Crystal; Symmetry; System; Method; Remark; Net moment [μB per atom]; expt.
Nb2ZrTiO8; Pm; -; PBEsol; -; 0.10; -
MnCoF4; Cmmm; (100) surface, 6.7 Å film; PBEsol; not the ground state; 1.29; -
Ni-Fe compound NiFe; -; thin (101)-oriented layer, ≈10-Å-thick layer, film plane {111} in the underlying cubic frame, outermost Fe exchanged for Mn; PBE; -; 1.84; -
trigonal cadmium manganese telluride (CdMnTe2); No. 164; (11-20) surface plane, t_film = 8.5 Å; HSEsol; -; 1.25; -
orthorhombic magnesium copper oxide (MgCuO2); No. 31; (100) surface plane, t_film = 8.3 Å; PBEsol; -; 0.05; -
trigonal chromium nickel antimonide (Cr3NiSb4); No. 164; (10-10) surface plane, t_film = 6.8 Å; PBEsol; -; 1.18; -
Heusler VMn2Al; No. 225; (110) surface plane, t_film = 8.1 Å; PBE; doubtful; 0.71; -
cubic Fe-Ni compound Fe3Ni; No. 225; -; r2SCAN; -; 2.34; -
FeB-type MnB; No. 62; -; PBE; -; 0.92; saturation moment per atom 0.96 μB
MgMn6Sn6; P6/mmm; -; LDA; -; 1.13; -
monoclinic Co-Pd compound CoPd; No. 12; (100) surface plane, t_film = 17.4 Å; r2SCAN; -; 1.18; -
monoclinic MnNiCl2I2; No. 8; 2D form, layer number N = 1; LDA; -; 1.14; -
orthorhombic Mn2PAs; No. 26; (010) surface plane, t_film = 11.8 Å; PBEsol; -; 0.90; -
alpha-BiFeO3; -; -; r2SCAN; not the ground state; 1.00; BiFeO3 (perovskite): saturation moment per atom 0.01 μB (in a saturating field, 5 K, weak ferromagnetism of canted antiferromagnet, epitaxial film, SQUID magnetometry)
L10 FePt; -; (101) surface plane, t_film = 4.4 Å; PBEsol; -; 1.81; -
orthorhombic iron cobalt boride (FeCoB2); No. 31; (100) surface plane, t_film = 6.0 Å; PBEsol; -; 0.29; -